Computed values

* Na2KPS4 (I-42m), on the lattice of Na2TlPS4: r2SCAN mean nearest-neighbour distance 2.389 angstrom, mean K-site bond distance (CN = 8) 3.408 angstrom
* InAl₂P₂As (P3m1), lattice fixed to that of GaAl₂P₂As: r2SCAN mean nearest-neighbour distance 2.344 angstrom, mean In-site bond distance (CN = 4) 2.474 angstrom